Simulation summary

N(CH<sub>3</sub>)<sub>2</sub>* dissociation to CH<sub>3</sub>NCH<sub>2</sub>* and H* on the Co/Si-terminated CoSi(100) surface with 12.8 preadsorbed Si atoms per nm², 1.17 nm² of surface per periodic cell
functional: harmonic transition-state theory on optB88-vdW//rev-vdW-DF2
remark: the same calculation in rev-vdW-DF2 missed its lab check on clean surfaces' barriers; the barrier may be too high, as the path starts above the reactants' lowest state; the surface itself rearranges
200 °C forward rate constant, log10(k/s⁻¹): -1.2
300 °C forward rate constant, log10(k/s⁻¹): 1.3
400 °C forward rate constant, log10(k/s⁻¹): 3.2

the aqueous cleavage of the Si-O bond of Si(OH)3-OSi(OH)3 (a cluster model of SiO2) by H3PO4, 6 further explicit waters, etchant at 1 mol/L, associative path
functional: B3LYP-D4/C-PCM
remark: this method missed its lab check
rise in G at 25 °C evaluated between the same two points as the ωB97M-V barrier: 49.4 kJ mol⁻¹

Br solute at the Σ9(114)[1-10] STGB in bcc Mo, areal solute density 1/0.84 nm⁻²
functional: r2SCAN
remark: not checked against measurements
E(solute at its most stable site on either fracture surface) − E(solute on a substitutional site in bulk Mo): -6.69 eV

the aqueous cleavage of the Si-N bond of Si(NH2)3-NH2 (a cluster model of silicon nitride) by HF2⁻, 2 further explicit waters, etchant at 1 mol/L, associative path
functional: ωB97M-V/SMD//B3LYP-D4
remark: this method missed its lab check
ΔE<sub>elec</sub> of the reactant complex vs. separated reactants: -36.9 kJ mol⁻¹
electronic energy of the first saddle point (Si–F bond formation) measured from the separated reactants: -20.3 kJ mol⁻¹
electronic energy of intermediate 1 (adduct) referenced to the infinitely separated reactants: -89.5 kJ mol⁻¹
E<sub>el</sub>(INT2, adduct) − E<sub>el</sub>(separated reactants): -89.4 kJ mol⁻¹
ΔE(TS2, Si–N cleavage) relative to separated reactants: -55.4 kJ mol⁻¹
product complex (PC) electronic energy relative to infinitely separated reactants: -127.8 kJ mol⁻¹

MgO (space group Fm-3m), Ti on Mg's site next to interstitial H, charge +1, C3v symmetry, local vibrational mode: the highest of 2, mainly a stretch of Ti-H
functional: PBEsol at r2SCAN's lattice
harmonic frequency ω: 2060 cm-1

one Cl atom replacing one O atom in amorphous In-Ga oxide (In:Ga atomic ratio 1:5)
functional: HSE06 (relaxed in HSE06)
remark: a learned potential made the glass; not checked against measurements; a lower hop is often missed; one hop doesn't show how mobile it is; the sites that gave a value needn't be typical
site-to-site standard deviation of the lowest single-hop migration barrier of Cl in charge state +1: 0.64 eV

amorphous Ga-Zn oxide (Ga:Zn = 2:1), O atom (of a hydroxyl; neighbours Ga at 1.87 Å (which has 4 O), Zn at 2.06 Å (4 O), Ga at 2.32 Å (6 O); H at 0.979 Å; 0.98 Å from the defect) at an O vacancy holding two H (charge +2; as one H on metal and a hydroxyl; the missing O was bonded to 2 Ga and 1 Zn; nearest metals Ga at 1.7 Å, Zn at 2.0 Å, Ga at 2.5 Å, Zn at 2.9 Å and Ga at 3.1 Å)
functional: LAK on r2SCAN geometries
remark: such values missed their lab check; a learned potential made the glass; includes a lasting rearrangement of the glass
oxygen-17 quadrupolar coupling C_Q: -5.91 MHz
quadrupole asymmetry parameter η: 0.32

fourth transition state in the aqueous cleavage of the Si-Si bond of SiHF2-SiH3 (a cluster model of silicon) by NH2O⁻, 3 further explicit waters, etchant at 1 mol/L, associative path; at this point: Si-Si breaks
functional: ωB97M-V/SMD//B3LYP-D4
Wiberg bond index of the Si–Si bond to the leaving group: 0.36
net atomic charge of the silicon centre from intrinsic atomic orbitals: 1.57 e
IAO charge on the leaving Si: -0.15 e

(101) surface of α-cristobalite SiO<sub>2</sub> with 4.9 chlorine atoms per square nanometer, etch step (*O)3SiCl + HCl(g) → (*O)2SiCl2 + *OH (HCl breaking the Si-O back bond), computational cell spanning 1.63 nm² in the surface plane
functional: transition-state theory on HSE06-D3(BJ)//r2SCAN+rVV10 with a CCSD(T) cluster correction
remark: r2SCAN+rVV10 missed its lab check on barriers
log base 10 of the number of barrier crossings per second per open site from the gas at 25 °C and 1 Torr: -27.7
log base 10 of the number of barrier crossings per second per open site from the gas at 250 °C and 1 Torr: -14.9
log base 10 of the number of barrier crossings per second per open site from the gas at 600 °C and 1 Torr: -8.1
log10 of the elementary-step rate constant in s⁻¹ from the adsorbed state at T = 25 °C: -21.1
log10 of the elementary-step rate constant in s⁻¹ from the adsorbed state at T = 250 °C: -7.4

a-In–Ga–Zn–O with cation ratio In:Ga:Zn = 1:1:2, In atom (bonded to 5 O; 3.88 Å from the defect) at an O vacancy holding two H (charge +2; as one H on metal and a hydroxyl; the missing O was bonded to 1 Ga and 2 Zn; nearest metals Ga at 1.9 Å, Zn at 2.0 Å, Zn at 2.5 Å, Ga at 3.3 Å and Zn at 3.4 Å)
functional: r2SCAN
remark: not checked against measurements; a learned potential made the glass; without the cell's charged background, about 0.2 eV higher per unit of positive charge; with the core hole its sign may differ
initial-state ΔBE(In 1s) vs. the In mean in the defect-free film: 0.41 eV
initial-state contribution to the In 1s binding energy shift, referenced to the same atom with no defect present: 0.11 eV

R3m InGaZnO<sub>4</sub> with 11.1% of the In atoms replaced by Re (1.4×10²¹ cm⁻³), crystal with separate Ga and Zn layers, neutral dopants in a periodic supercell, undoped r2SCAN lattice parameters, without SOC
functional: HSE06 on r2SCAN geometries
remark: not checked against measurements
electron–dopant scattering potential (rms matrix element × cell volume) for states 0.73 Å⁻¹ apart and 1.51 eV from the band edge: 37 eV Å³

bare (010)-oriented β-Ga<sub>2</sub>O<sub>3</sub> surface, C atom (bonded to O and Mo; one of 5 alike) of intact adsorbed Mo(CO)6, areal coverage of 0.73 per square nanometer
functional: r2SCAN ΔSCF on r2SCAN+rVV10 geometries
remark: its lab check passed, but had no case like this; the surface is metastable, as it has a lower form; less sure, as electrons probably drifted into a level that the hole pulls down
C 1s binding energy (referenced to the vacuum level of the adsorbate-free surface, calibrated to one measured line): 293.39 eV

otherwise hydrogen-covered silicon (001)-(2×1) surface with SB steps in the rebonded configuration, reaction GeH3Cl(g) → GeH3* + Cl* (dissociative adsorption) at two neighbouring rebonded atoms at a step's foot (bare Si and bare Si), cell cross-section 4.73 nm² parallel to the surface
functional: RPBE//r2SCAN+rVV10
remark: not checked against measurements
E<sub>ads</sub> of the unreacted molecule (negative = bound): 0.04 eV
energy change on going from the separated reactants to the product: -2.38 eV

rutile tin dioxide, Mn<sub>Sn</sub> center, spin magnetic moments of 3 and 4 μB in charge states 0 and -1, respectively
functional: r2SCAN
remark: one charge would lose its carrier to a band; from an extrapolated curve; such barriers missed their lab check, and real ones can be far lower
Marcus barrier for electron capture in charge state 0: 0.45 eV
Marcus activation energy for hole capture by the defect in charge state -1: 0.40 eV

pristine iridium (111) substrate, N atom (bonded to 2 H and C, and to Ir of the surface) of intact adsorbed MeNH2, areal coverage of 0.98 per square nanometer
functional: RPBE ΔSCF on r2SCAN+rVV10 geometries
remark: its lab check passed, but had no case like this
N 1s core-level binding energy (CLBE, Fermi-level reference, aligned to one measured peak): 399.98 eV

amorphous indium gallium zinc oxide (In:Ga:Zn = 2:1:2 in atomic ratio) with interstitial hydrogen, model 1 (161 atoms/cell), Fermi level at E<sub>C</sub>, reservoir ½H<sub>2</sub>
functional: HSE06 (relaxed in HSE06)
remark: a learned potential made the glass; the activation energy is too high, to judge by measurements
formation plus migration energy for long-range diffusion, from the lowest-energy site, charge state +1: 0.15 eV

a single Pd adatom on monolayer WSe2
functional: PBEsol
remark: the same calculation in r2SCAN+rVV10 missed its lab check on metal adatoms
energy change on adsorbing an isolated atom on the surface (negative if bound): -2.389 eV

Ge(100)-(2×1) with OH-Ge-Ge-H dimers, all oriented the same way along the row, reaction O-H* + SiH(NMe2)3 → O-SiH(NMe2)2* + HNMe2 (first ligand exchange), cell cross-section 1.28 nm² parallel to the surface
functional: HSE06-D3(BJ)//r2SCAN+rVV10
remark: not checked against measurements
E<sub>ads</sub> of the unreacted molecule (negative = bound): -0.87 eV
energy of reaction between isolated reactants and isolated products: -1.03 eV
energy of the separated products relative to the separated reactants, at the best site found: -1.26 eV
product-complex energy relative to the separated reactants (products adsorbed, not yet desorbed): -1.20 eV
desorption energy of the gaseous product: 0.18 eV

IGZO (InGaZnO<sub>4</sub>) (space group P2/m), Hf<sub>In</sub>-O<sub>i</sub>, ordered cation arrangement, at the In site with 6 O nearest neighbours, mean distance 2.19 Å, net magnetization 1 μB in charge state +2 and 0 μB in charge state +1
functional: HSE06
remark: such barriers missed their lab check, and real ones can be far lower
electron capture barrier E<sub>b</sub> (classical, CCD, initial charge state q = +2): 0.15 eV
ΔE<sub>b</sub> for hole capture, q = +1 (classical, from potential energy curves along the configuration coordinate): 0.12 eV

interstitial oxygen near the interface of a HfO<sub>2</sub>/SiO<sub>2</sub> stack on Si<sub>0.5</sub>Ge<sub>0.5</sub>(001) strained to the Si lattice, 0.1 Å into the amorphous SiO2 from interface 1, the upper (001) face of Si0.5Ge0.5 against SiO2, bonded to 2 Si at charge 0, bonded to 2 Si at charge -2, Fermi level at the VBM of Si0.5Ge0.5, against O2 molecules
functional: HISS
remark: one site in one model; the defect moves or rebonds away from this site; not checked against measurements
defect formation energy in charge state -2: -0.67 eV

gas-phase ligand exchange Ru(CH3)Cp(CO)2 + AlCl3 → Ru(CH3)Cl(CO)2 + AlCpCl2
functional: transition-state theory with Eckart tunneling on ωB97M-V//ωB97X-D3(BJ)
remark: not checked against measurements; in ωB97M-V at 300 °C it's limited by the products' separation, so only an upper bound; a lower saddle may exist
log10 of the reaction efficiency k/k<sub>coll</sub> at 100 °C in the high-pressure limit: -22.2
log10 of the reaction efficiency k/k<sub>coll</sub> at 200 °C in the high-pressure limit: -17.0
log10 of the reaction efficiency k/k<sub>coll</sub> at 300 °C in the high-pressure limit: -13.7
log10 of the reaction efficiency k/k<sub>coll</sub> at 400 °C in the high-pressure limit: -11.3

a Si dangling bond (backed by two N and one O) near the interface of Si4O5N2 on Si(001), 1.9 Å into the amorphous Si4O5N2 from interface 1, total charge 0, reaction: Si-H + H2S → Si-SH + H2
functional: HSE06 + transition-state theory with a kT/h prefactor
remark: one path at one site in one model; an end point may not be fully relaxed; the products have a lower arrangement; not checked against measurements
zero-point-corrected log10 of the reverse reaction rate in s⁻¹ at 125 °C: -13.3
zero-point-corrected log10 of the reverse reaction rate in s⁻¹ at 400 °C: -2.3

HCOO adsorbed on Ru(0001) precovered with 1.3 hfac per nm², 1.59 nm² cell, hfac: hexafluoroacetylacetonate
functional: optB88-vdW//rev-vdW-DF2
remark: the same calculation in rev-vdW-DF2 missed its lab check on clean surfaces; the clean surface's cell may differ in width
adsorption energy relative to that on the clean surface (positive = destabilized): -0.15 eV

gaseous HCS, name: thioformyl radical
functional: G0W0@ωB97X-D3(BJ)//ωB97X-D3(BJ)
remark: not checked against measurements
binding energy of occupied level 1 counted down from the HOMO, degenerate levels counted once: 8.5 eV
binding energy of occupied level 2 counted down from the HOMO, degenerate levels counted once: 11.3 eV
binding energy of occupied level 3 counted down from the HOMO, degenerate levels counted once: 12.3 eV
binding energy of occupied level 4 counted down from the HOMO, degenerate levels counted once: 12.7 eV
binding energy of occupied level 5 counted down from the HOMO, degenerate levels counted once: 14.7 eV
binding energy of occupied level 6 counted down from the HOMO, degenerate levels counted once: 15.3 eV